Computed values

[r²SCAN] β-Ti6Sn5, (10-10) surface plane, Ti termination above Sn and, on the other side, 2 Sn termination above 2 Ti: averaged surface energy E_surf = 1.45 J/m^2, tensile surface stress averaged over both faces and all in-plane directions = 1.6 N/m
[r²SCAN] Ag3In2(PO4)3 (C2/c, monoclinic), (100) surface plane, O termination above O and O and, on the other side, O termination above O and Ag3P: averaged surface energy E_surf = 0.60 J/m^2, tensile surface stress averaged over both faces and all in-plane directions = 1.9 N/m
[r²SCAN] Nd2Zn6Ge3 (P-62m, hexagonal), (0001) surface plane, Zn3Ge3 termination above Nd2Zn3 and, on the other side, Nd2Zn3 termination above Zn3Ge3: averaged surface energy E_surf = 1.29 J/m^2, tensile surface stress averaged over both faces and all in-plane directions = 1.6 N/m
[r²SCAN] Hf6NiSb2 (P-62m), (0001) surface, ending in Hf3Sb2 over Hf3Ni and, on the other side, ending in Hf3Ni over Hf3Sb2: averaged surface energy E_surf = 2.00 J/m^2, tensile surface stress averaged over both faces and all in-plane directions = 1.5 N/m
[r²SCAN] La6N3SeS2 (C2/m, monoclinic), (001) surface plane, Se termination above La and, on the other side, La termination above N, La and S: averaged surface energy E_surf = 1.19 J/m^2, tensile surface stress averaged over both faces and all in-plane directions = 0.7 N/m
[r²SCAN] Zr3NiRhPdAl3 (P-6, hexagonal), (10-10) surface plane, a half layer of Al termination above ZrNiAl, Al and Rh and, on the other side, a half layer of Al termination above Pd: averaged surface energy E_surf = 2.07 J/m^2, tensile surface stress averaged over both faces and all in-plane directions = 1.2 N/m
[r²SCAN] BaCa2Mg9 (R-3m, rhombohedral), (0001) surface plane, BaMg2 termination above 3 Mg and, on the other side, 3 Mg termination above Ca: averaged surface energy E_surf = 0.68 J/m^2, tensile surface stress averaged over both faces and all in-plane directions = 0.4 N/m
[r²SCAN] Sc2ZrCu (P4/mmm, tetragonal), (100) surface plane, 2 Sc termination above ZrCu and, on the other side, ZrCu termination above 2 Sc: averaged surface energy E_surf = 1.62 J/m^2, tensile surface stress averaged over both faces and all in-plane directions = 1.5 N/m